Calculated properties

Sr3TaO6 (P21/c) by DFT-r2SCAN => calculated electronic band gap Eg with SOC included 0.00 eV
Sr4Bi3 (#220) by r2SCAN+rVV10 => calculated electronic band gap Eg with SOC included 0.00 eV